First-principles data

r2SCAN+rVV10 predicts that the etch step (*Ge)2(*GeH)Ge(OH) + HF(g) → (*Ge)2GeF(OH) + *GeH2 (HF breaking the Ge-Ge dimer bond) on (2×1)-reconstructed Ge(100) surface with one OH/H pair on every dimer and all OH on the same side of the row (at the Ge that starts bonded to O at 1.80, Ge at 2.44, Ge at 2.45 and Ge at 2.51 Å, whose 2.51 Å bond breaks, 1.28 nm² cell) (remark: this method missed its lab check on barriers) has a reaction barrier measured from the adsorbed initial state of 1.75 eV, a barrier height relative to the separated reactants of 0.93 eV and a backward barrier of 1.52 eV.
r2SCAN+rVV10 predicts that the etch step (*O)3Si(OH) + HF(g) → (*O)3SiF + H2O(g) (HF replacing OH) on amorphous SiO$_{2}$ surface with 1.4 free OH/nm² (at the Si that starts bonded to O at 1.62, O at 1.64, O at 1.64 and O at 1.66 Å, whose 1.62 Å bond breaks, 1.45 nm² cell) (remark: this method missed its lab check on barriers; one patch of a glass that a learned potential made; one site of one small amorphous model; other bonds change too; the surface is metastable, as it has a lower form) has a reaction barrier measured from the adsorbed initial state of 1.20 eV.
r2SCAN+rVV10 gives the reaction SiH2Cl* → SiH2* + Cl* (decomposition of an adsorbed fragment; the group's Cl moves to a surface Si atom that is three or more bonds from its site, and its Si atom bonds to a surface Si atom that is two bonds from its site) at the two atoms of one dimer (Si-SiH2Cl and Si-Cl) on otherwise clean Si(001)-2×1, with one Ge atom in the nearest like top site that isn't bonded to the site (2.36 nm² cell) (remark: this method missed its lab check on barriers; a state with two lone dangling bonds may have a lower, spin-polarized form; the reference surface relaxed to a lower form) an activation barrier of 0.56 eV and a reverse activation barrier E$_{a}$(rev) of 1.16 eV.
HSE06-D3(BJ)//r2SCAN+rVV10 predicts that the reaction H(g) + Cl* → HCl(g) (abstraction by a radical) at a surface Si atom on 4H-SiC(0001), otherwise H-terminated (a neighbouring Si bears H, 0.98 nm² cell) (remark: r2SCAN+rVV10 missed its lab check on barriers) has an activation energy with respect to the adsorbed reactant of 0.61 eV, a transition state energy with respect to the isolated reactants of 0.60 eV and an E$_{b}$,rev referenced to the adsorbed products of 0.37 eV.
r2SCAN+rVV10 gives the reaction OH* + HCOOH → O2CH* + H2O (surface group's replacement) on hydroxylated rutile SnO$_{2}$(110) with 4.7 terminal and 4.7 bridging OH groups per nm² (1.29 nm² cell) (remark: not checked against measurements; sensitive to the slab's thickness) an activation energy with respect to the adsorbed reactant of 1.03 eV, a transition state energy with respect to the isolated reactants of 0.26 eV and an E$_{b}$,rev referenced to the adsorbed products of 1.01 eV.
HSE06-D3(BJ)//r2SCAN+rVV10 predicts that the reaction Si-H* + VO(OiPr)3 → Si-VO(OiPr)2* + iPrOH (ligand exchange on a hydrogen-ended surface) on H-terminated Si(100)-(2×1) with one H per dimer atom (1.18 nm² cell) (remark: not checked against measurements; crowded by its periodic images) has an activation energy with respect to the adsorbed reactant of 1.49 eV, a transition state energy with respect to the isolated reactants of 0.62 eV, an E$_{b}$,rev referenced to the adsorbed products of 0.58 eV and an E$_{a}$,overall incl. desorption (largest energy increase from any state to a later one) of 1.49 eV.
HSE06-D3(BJ)//r2SCAN+rVV10 gives the reaction O-H* + InMe3 → O-InMe2* + CH4 (first ligand exchange) on a-HfO$_{2}$ (6.7 OH/nm²) (1.19 nm² cell) (remark: r2SCAN+rVV10 missed its lab check on barriers; one patch of a glass that a learned potential made) a ΔE‡ relative to the adsorbed reactants of 0.51 eV, an E$_{TS}$ relative to the separated reactants of -0.74 eV and a reverse activation barrier E$_{a}$,r with respect to the adsorbed products of 1.57 eV.
HSE06-D3(BJ)//r2SCAN+rVV10 gives the ligand transfer F* + SiCl2(CH3)2 → Cl* + SiFCl(CH3)2, which hands Cl to a top Ca atom (originally bonded to 7 F) on CaF$_{2}$(111) surface (1.52 nm² cell) (remark: r2SCAN+rVV10 missed its lab check on barriers; a lower path may exist) a reaction barrier with respect to the adsorbed reactant of 0.45 eV, a TS energy relative to separated reactants of -0.14 eV, an activation energy of the reverse reaction, measured from an intermediate of 1.19 eV and an E$_{a}$,overall (largest rise from any state to a later one, incl. desorption) of 0.63 eV.
rev-vdW-DF2//r2SCAN+rVV10 gives the etch step (*N)SiF3 + CH3F(g) → *N(CH3) + SiF4(g) (CH3F breaking the last Si-N back bond; once the site has reacted with 2 HF) on β-Si$_{3}$N$_{4}$(0001) with F and NH coverages of 6.0 and 6.0 nm⁻² (1.50 nm² cell) (remark: r2SCAN+rVV10 missed its lab check on barriers) a reaction barrier measured from the adsorbed initial state of 2.95 eV, a barrier height relative to the separated reactants of 2.57 eV, a reverse activation barrier with respect to the adsorbed final state of 3.63 eV and an effective activation energy E$_{a}$,eff (largest rise from any state to any subsequent state, desorption included) of 2.95 eV.
RPBE//r2SCAN+rVV10 gives the ligand transfer F* + BCl3 → Cl* + BFCl2, which hands Cl to a top Al atom (originally bonded to 2 O and 2 F; already with 1 Cl in place of as many F) on fluorinated α-Al2O3(0001), with 10.2 F per nm² (1.37 nm² cell) (remark: r2SCAN+rVV10 missed its lab check on barriers; a lower path may exist; the saddle may be that of another motion; the starting surface has a lower form) a reaction barrier with respect to the adsorbed reactant of 2.81 eV, a TS energy relative to separated reactants of 3.24 eV, a reverse barrier height referenced to the adsorbed products of 2.19 eV and an E$_{a}$,overall (largest rise from any state to a later one, incl. desorption) of 3.24 eV.
r2SCAN+rVV10 predicts that the reaction Te(C2H5)2(g) → TeC2H5* + C2H5* (dissociative adsorption; TeC2H5 goes to the In atom and C2H5 to the P atom) at two bonded surface atoms (bare In and bare P) on clean InP(110) (1.47 nm² cell) (remark: this method missed its lab check on barriers) has a ΔE‡ relative to the adsorbed reactants of 1.91 eV, an E$_{TS}$ relative to the separated reactants of 0.46 eV and a reverse activation barrier E$_{a}$,r of 2.26 eV.
r2SCAN+rVV10 gives the reaction N2H4 → NH2* + NH2* (dissociative adsorption) on Al(111) clean surface (1.10 nm² cell) (remark: this method missed its lab check on barriers; a structure isn't fully relaxed) an activation energy with respect to the adsorbed reactant of 0.51 eV, a transition state energy with respect to the isolated reactants of -0.41 eV and a reverse activation barrier E$_{a}$(rev) of 2.00 eV.
HSE06-D3(BJ)//r2SCAN+rVV10 predicts that the ligand transfer F* + HCl → Cl* + HF, which hands Cl to a top Pb atom (originally bonded to 7 F) on (111)-oriented β-PbF$_{2}$ surface (1.35 nm² cell) (remark: r2SCAN+rVV10 missed its lab check on barriers; a higher saddle may lie on the way; may include a rearrangement of the surface; no saddle was found; other bonds change too) has an activation barrier from the start of the path of 0.64 eV.
rev-vdW-DF2//r2SCAN+rVV10 predicts that the etch step (*As)(*Cl)GaCl2 → the surface without it + GaCl3(g) (GaCl3 leaving; once the site has reacted with 3 Cl2) on bare In0.5Ga0.5As(110) (1.46 nm² cell) (remark: not checked against measurements; no saddle was found; the alloy is an ordered stand-in) has an activation barrier of 0.94 eV.
r2SCAN+rVV10 gives the reaction H* + H* → H2(g) (recombinative desorption) at two bonded surface atoms (Ga-H and As-H) on otherwise clean GaAs(110), strained by −1.5% in its plane (1.31 nm² cell) (remark: this method missed its lab check on barriers; a higher saddle may lie on the way) an activation barrier of 1.36 eV and an E$_{b}$,rev referenced to the adsorbed products of 1.29 eV.
RPBE//r2SCAN+rVV10 predicts that the etch step (*Sb)2(*SbH)GaCl → the surface without it + GaCl(g) (GaCl leaving; once the site has reacted with 1 HCl) on clean GaSb(110) surface (1.58 nm² cell) (remark: not checked against measurements; it's only for a move to another site; the saddle may be that of another motion) has an activation barrier of 1.47 eV, a reverse barrier height referenced to the adsorbed products of 0.93 eV and an E$_{a}$,overall (largest rise from any state to a later one, incl. desorption) of 1.47 eV.
RPBE//r2SCAN+rVV10 predicts that the reaction Cl* + H* → HCl(g) (recombinative desorption) at two bonded surface atoms (Ga-Cl and N-H) on otherwise clean (11$\bar{2}$0)-oriented GaN surface (1.14 nm² cell) (remark: r2SCAN+rVV10 missed its lab check on barriers; other bonds change too; the saddle covers only part of the step) has an activation barrier of 1.82 eV, an activation energy of the reverse reaction starting from an intermediate of 1.82 eV and an E$_{a}$,overall incl. desorption (largest energy increase from any state to a later one) of 1.82 eV.
PBE0-D3(BJ) on r2SCAN+rVV10 geometries predicts that the reaction Si-O + CH3OH → Si-OCH3 + H-O of one molecule with one Si-O bond in amorphous HfSiO4 (at one 1.63 Å bond picked as typical, with the attacked Si bonded to 4 O, and the leaving O to 1 Si and 1 Hf at an angle of 137° to the bond) (remark: barely checked against measurements; a learned potential made the glass; other bonds change too; probably about 0.2 eV too low, to judge by coupled cluster on molecules; the search is unsure in glasses with a metal; the highest of 2 saddles; includes the molecule's move from another atom, where it may react more easily; the attacked bond doesn't fully break; a higher saddle may lie on the way) has an activation energy relative to the molecule's lowest-energy state next to the bond of 1.83 eV.
ωB97M-V//r2SCAN+rVV10 with a CCSD(T) cluster correction predicts that the etch step (*C)CH3 + H(g) → *C• + CH4(g) (H• breaking the last C-C back bond; once the site has reacted with 2 H2) on diamond(100)(2×1) with each dimer atom capped by one H (1.01 nm² cell) (remark: this method missed its lab check on barriers; semilocal DFT tends to lower or remove radicals' barriers) has a reaction barrier with respect to the adsorbed reactant of 0.61 eV, a TS energy relative to separated reactants of 0.62 eV and an E$_{a}$,overall (largest rise from any state to a later one, incl. desorption) of 0.62 eV.
HSE06-D3(BJ)//r2SCAN+rVV10 gives the ligand transfer F* + SiCl3(CH3) → Cl* + SiFCl2(CH3), which hands Cl to a top In atom (originally bonded to 6 F) on InF$_{3}$(01$\bar{1}$2) surface (1.17 nm² cell) (remark: r2SCAN+rVV10 missed its lab check on barriers) a reaction barrier with respect to the adsorbed reactant of 0.34 eV, a TS energy relative to separated reactants of -0.19 eV and a reverse barrier height referenced to the adsorbed products of 0.98 eV.
rev-vdW-DF2//r2SCAN+rVV10 gives the reaction GeH4(g) + H* → GeH3* + H2(g) (exchange with a surface group; the molecule's H atom bonds to the surface group's H atom, and the rest of the molecule stays on the surface) at a surface N adatom on H-passivated InN(0001) (2×2) surface with N adatoms (1.30 nm² cell) (remark: not checked against measurements) an activation energy with respect to the adsorbed reactant of 1.53 eV, a transition state energy with respect to the isolated reactants of 1.28 eV, an activation energy of the reverse reaction starting from an intermediate of 2.11 eV and an E$_{a}$,overall incl. desorption (largest energy increase from any state to a later one) of 1.53 eV.
r2SCAN+rVV10 gives the reaction Si-H + CH3OH → Si-OCH3 + H2 of one molecule with one Si-H bond in hydrogenated amorphous silicon, with 10% H (modelled as H12Si108) (at one 1.5 Å bond picked as typical, with the attacked Si bonded to H at 1.50, Si at 2.33, Si at 2.35 and Si at 2.48 Å, and the leaving H to 1 Si) (remark: barely checked against measurements; a learned potential made the glass; other bonds change too; probably about 0.2 eV too low, to judge by coupled cluster on molecules; the highest of 2 saddles) an activation energy relative to the molecule's lowest-energy state next to the bond of 2.36 eV.
r2SCAN+rVV10 gives the ligand transfer F* + Sn(acac)2 → acac* + SnF(acac), which hands acac to a top In atom (originally bonded to 3 O and 3 F) on fluorinated bixbyite In2O3(111), with 3.4 F per nm² (1.78 nm² cell) (remark: this method missed its lab check on barriers; a higher saddle may lie on the way; a lower path may exist; the barrier may be largely the molecule's release from another site; the reagent may bind far more strongly at the surface's O) a reaction barrier with respect to the adsorbed reactant of 0.91 eV.
RPBE//r2SCAN+rVV10 predicts that the etch step CH3F(g) → CH3 (on 1 Ru) + F (on 1 Ru) (CH3F breaking its C-F bond) on bare RuO2(110) (1.18 nm² cell) (remark: not checked against measurements; its electronic state is in doubt; r2SCAN+rVV10's magnetism here may be an artefact) has a reaction barrier with respect to the adsorbed reactant of 1.42 eV, a TS energy relative to separated reactants of 1.31 eV and a barrier height for the reverse reaction of 1.32 eV.